Simulation summary

Compound  Symmetry  System  Theory  Remark  Result
low-density a-InGaZnO₄ model with ρ = 4.75 g·cm⁻³  -  10 O atoms (those within 4 Å of the defect) at an O vacancy (charge +2; the missing O was bonded to 3 In; nearest metals In at 2.3 Å, In at 2.5 Å, In at 2.7 Å, Ga at 3.2 Å and Ga at 3.6 Å)  DFT-r2SCAN  not checked against measurements; a learned potential made the glass; without the cell's charged background, about 0.2 eV higher per unit of positive charge  average O 1s XPS binding-energy shift (initial-state approximation, referenced to the same atoms without the defect) 0.43 eV
Cu at the Σ11 (332)[1-10] symmetric tilt grain boundary in bcc Mo  -  one solute atom per 0.93 nm²  DFT-PBEsol  the same calculation in r2SCAN missed its lab check  segregation energy at the most stable site, relative to a substitutional site in bulk Mo (negative = favorable segregation) -0.96 eV
α-cristobalite SiO2(101) with 4.9 single silanols per nm²  -  etch step (*O)2SiF2 + MeOH(g) → (*O)SiF2(OCH3) + *OH (MeOH breaking the Si-O back bond; once the site has reacted with 1 HF), 1.63 nm² cell  r2SCAN+rVV10  -  ZPE correction to the activation energy from the adsorbed state -0.10 eV; ΔZPE (separated reactants → TS) -0.04 eV; ΔZPE_ads (before reaction) 0.06 eV; ZPE correction to the reaction energy (separated reactants → product) 0.04 eV
monoclinic HfO₂  P2₁/c  Ti–vacancy defect pair (Ti_Hf–V_O), charge +1, spin 1/2, on the O site with 3 Hf at a mean 2.08 Å, about C1 symmetry, nucleus: Hf with 7 O at 2.04 to 2.24 Å, 3.43 Å from the atom with the most spin  PBEsol on HSE06 geometries  hardly checked against measurements for such a metal; the isotropic part lacks core polarization  ¹⁷⁷Hf Fermi contact hyperfine interaction 7.33 MHz; axial hyperfine constant b of hafnium-177 with A∥ = a + 2b 0.23 MHz
Si  -  As-vacancy complex (As_Si–V_Si), ground-state configuration in each charge state  DD-r2SCAN  -  P_min (q = 0), lowest principal value of the elastic dipole tensor Pij (P > 0 for expansion) -21.7 eV; intermediate eigenvalue of the elastic dipole tensor in charge state 0 (positive for lattice expansion) -4.7 eV; largest principal value of the elastic dipole tensor in charge state 0 (positive for lattice expansion) 0.9 eV
pristine Ru(0001)  -  band of the B-F stretch of F bonded to B (one mode per cell) at the reacting site before the step F* + BF2* → BF3 (earlier: BF3 dissociates at its bond to F), cell area 1.0 nm²  DFT-PBEsol  -  avg. bond length (stretching bonds) 1.325 Å